| crystal | symmetry | functional | mean bond length between the Ti site and its 3 nearest neighbours [Å] |
|---|---|---|---|
| Ti2RuFeO6 | Cm | r2SCAN | 1.907 |